[r2SCAN] Fe3InSi2(21-31) slab (P6/mmm, no. 191): work function = 4.31 eV
[r2SCAN] Na2Pd2Sb(111) slab (C2/c, no. 15): work function = 3.33 eV
[r2SCAN] half-Heusler MgAgSb(210) slab: work function = 4.18 eV
[r2SCAN] Y4TiN5(110) slab (I4/mmm, no. 139): work function = 1.93 eV
[r2SCAN] CsMo6Se7(10-10) slab (R-3, no. 148): work function = 4.64 eV
[r²SCAN+rVV10] SmIrSb(301) slab (Pnma, no. 62): work function = 3.50 eV
[r2SCAN] Nb5Ge3C(11-20) slab (P63/mcm, no. 193): work function = 4.50 eV
[r²SCAN+D4] ScSe5(021) slab (Cmcm, no. 63): work function = 5.07 eV
[r2SCAN] Sc3As2S (Immm), (103) surface: work function = 3.44 eV
[r2SCAN] La5Ni2Cu5(20-1) slab (C2/m, no. 12), spin polarisation off: work function = 2.84 eV
[r2SCAN] Mn3Co4Sn(100) slab (I4/mmm, no. 139): work function = 4.41 eV
[r2SCAN] PdCu5Al2(103) slab (P4/mmm, no. 123): work function = 4.64 eV
[r2SCAN] MnCoGe4 (I4/m), (110) surface: work function = 4.81 eV
[r2SCAN] ZrAl4C4(0001) slab (P-3m1, no. 164): work function = 4.13 eV
[r2SCAN] La3Ta2N6(103) slab (I4/mmm, no. 139): work function = 2.86 eV
[r²SCAN+rVV10] ZrAuIn(210) slab (F-43m, no. 216): work function = 4.12 eV